Calculated properties

Compound & Symmetry & Case & Functional & Remark & Result \\
\hline
Rb2PbCl6 & Fm-3m & holes & r2SCAN + SOC & - & thermopower at 900 K for a doping level of 1e+18 cm⁻³ 823 μV K⁻¹; thermopower at 900 K for a doping level of 1e+19 cm⁻³ 630 μV K⁻¹; thermopower at 900 K for a doping level of 1e+20 cm⁻³ 432 μV K⁻¹; thermopower at 900 K for a doping level of 1e+21 cm⁻³ 235 μV K⁻¹ \\
Cu2HgSnTe2S2 & Fmm2 & - & r2SCAN + SOC & The undoped crystal's own electrons and holes change the coefficient by 10 μV/K or more up to 10²⁰ per cm³ at 300 K, up to 10²⁰ at 600 K and up to 10²¹ at 900 K, and the second set's often at heavier doping and lower temperature too. Those values, of which some even have their sign reversed, hang on the overlap, and on giving electrons and holes the same relaxation time. r2SCAN can close a real gap. HSE06 gives these bands a gap of 0.23 eV & intrinsic c-axis conductivity normalised by the relaxation time τ at 300 K 4.4 ×10¹⁸ per Ω m s; intrinsic c-axis conductivity normalised by the relaxation time τ at 600 K 6.2 ×10¹⁸ per Ω m s; intrinsic c-axis conductivity normalised by the relaxation time τ at 900 K 8.9 ×10¹⁸ per Ω m s \\
Ba$_{2}$Nb$_{5}$O$_{9}$ & P4/mmm, tetragonal & absolute temperature 600 K & r²SCAN & - & cubic anharmonic force as a percentage of the harmonic force at classical thermal displacements 20; percent of heat-carrying phonon scattering due to four-phonon processes 11; tunnelling contribution as a percentage of thermal conductivity 8 \\
Hf$_{2}$TiNi$_{4}$Sb$_{4}$ & I-42m, tetragonal & - & r²SCAN & - & max. EO coefficient r$_{ij}$ 0.98 pm/V; maximum electro-optic figure of merit n³r 77.6 pm/V; max. EO figure of merit n³r/ε$_{r}$ (ε$_{r}$ parallel to the field) 3.44 pm/V \\
AgAlS$_{2}$ & Pna2$_{1}$, orthorhombic & - & r²SCAN & - & maximum polar LO phonon wavenumber 496 1/cm \\
CaAgF6 & P-1 & - & r2SCAN and HSE06 & - & maximum polar LO phonon wavenumber 648 1/cm \\
CuCrS$_{2}$ & R3m, rhombohedral & - & r²SCAN & - & F$_{vib}$ including zero-point energy at 50 K 41 meV per atom; F$_{vib}$ including zero-point energy at 100 K 38 meV per atom; F$_{vib}$ including zero-point energy at 200 K 23 meV per atom; F$_{vib}$ including zero-point energy at 298 K -1 meV per atom; F$_{vib}$ including zero-point energy at 600 K -118 meV per atom; F$_{vib}$ including zero-point energy at 1000 K -331 meV per atom \\
CaPd$_{2}$P$_{2}$ & I4/mmm, tetragonal & Pd 3d core level, reference: palladium, in space group 225 & r²SCAN & - & binding energy below the Fermi energy 336.56 eV; XPS binding energy shift 1.48 eV; initial-state contribution to the binding energy shift 0.87 eV; final-state screening contribution to the chemical shift 0.61 eV \\
FeAu$_{3}$O$_{6}$ & C2/m, monoclinic & - & r2SCAN+U & - & F$_{vib}$ including zero-point energy at 50 K 66 meV per atom; F$_{vib}$ including zero-point energy at 100 K 64 meV per atom; F$_{vib}$ including zero-point energy at 200 K 53 meV per atom; F$_{vib}$ including zero-point energy at 298 K 35 meV per atom; F$_{vib}$ including zero-point energy at 600 K -58 meV per atom; F$_{vib}$ including zero-point energy at 1000 K -235 meV per atom \\
cubic GdNiSb & - & absolute temperature 300 K & r²SCAN & - & phonon frequency below which 50% of the heat is carried for a grain size of 100 nm 86 1/cm; phonon frequency below which 90% of the heat is carried for a grain size of 100 nm 139 1/cm \\
Sr$_{3}$Fe$_{2}$O$_{5}$ & Cmmm, orthorhombic & - & r2SCAN+U & - & energy above the hull (EAH) 88 meV per atom; density 5.32 g/cm^3 \\
Ba$_{3}$Ir(CN)$_{3}$ & P6$_{3}$/m, hexagonal & holes & r2SCAN + SOC & The undoped crystal's own electrons and holes change the coefficient by 10 μV/K or more up to 10¹⁸ per cm³ at 600 K and up to 10¹⁹ at 900 K, and the second set's often at heavier doping and lower temperature too. Those values, of which some even have their sign reversed, hang on the gap, and on giving electrons and holes the same relaxation time. r2SCAN usually makes a gap too narrow. HSE06 gives these bands a gap of 1.15 eV & thermopower at 900 K for a doping level of 1e+18 cm⁻³ -152 μV K⁻¹; thermopower at 900 K for a doping level of 1e+19 cm⁻³ 303 μV K⁻¹; thermopower at 900 K for a doping level of 1e+20 cm⁻³ 353 μV K⁻¹; thermopower at 900 K for a doping level of 1e+21 cm⁻³ 153 μV K⁻¹ \\